[r2SCAN ΔSCF on r2SCAN+rVV10 geometries] (1̄11)-oriented monoclinic HfO₂ with a hydroxylated surface holding 2.3 terminal OH, 2.3 bridged OH and 2.3 H₂O per square nanometre, surface Hf atom (bonded to 6 O, and to O of the adsorbate; 2.0 Å below the adsorbate-free surface's top heavy atom) beside intact adsorbed H2O, surface coverage 0.76 nm⁻² (remark: its lab check passed, but had no case like this; its calibration, in a metal, may not carry over; less sure for a transition metal in a compound): core-level Hf 4f7/2 binding energy (from the vacuum level of the adsorbate-free surface, calibrated to one measured line) = 21.12 eV